La3Te2S (space group P-3m1) by r2SCAN meta-GGA -> temperature coefficient of resistivity at 300 K 0.35 % per K, resistivity ρ at T = 77 K 9.2 μΩ-cm, electrical resistivity ρ at 300 K of a 8 nm wire oriented along the most favourable of the three axes 57 μΩ-cm, current-weighted electron mean free path at 300 K 4.4 nm, Drude relaxation time at 300 K 8.1 fs, electronic part of the thermal conductivity at 300 K derived from the electrical resistivity via the W–F law 16 W m-1 K-1
tantalum vanadium silicide Ta2V3Si (space group P63/mmc) by PBEsol with spin–orbit coupling -> temperature coefficient of resistivity at 300 K 0.38 % per K, resistivity ρ at T = 77 K 8.7 μΩ-cm, electrical resistivity ρ at 300 K of a 8 nm wire oriented along the most favourable of the three axes 61 μΩ-cm, current-weighted electron mean free path at 300 K 2.1 nm, Drude relaxation time at 300 K 6.3 fs, electronic part of the thermal conductivity at 300 K derived from the electrical resistivity via the W–F law 11 W m-1 K-1